compound	case	method	remark	result
the reaction Zr(CH3)F3* + H* → ZrF3* + CH4* on Al-terminated D023-ZrAl3(110)	-	optB88-vdW//rev-vdW-DF2	the same calculation in rev-vdW-DF2 missed its lab check; the saddle is only one stage's, and another may be higher; DFT didn't follow the whole path	E<sub>a</sub> relative to separately adsorbed reactants 0.91 eV
Mn at the Ru(0001)/TiN(001) coincidence interface	A = 1.01 nm² per solute, coincidence lattice of 16:11 surface meshes, azimuthal rotation 4.3°, TiN strained by 3.1% and -0.2%	GGA-PBEsol	the same calculation in r2SCAN missed its lab check; an idealized interface, with no sites tried inside the TiN	solute-induced change in the work of separation per solute atom in the Rice-Wang model, solute on the TiN side after fracture (negative = embrittling) 2.95 eV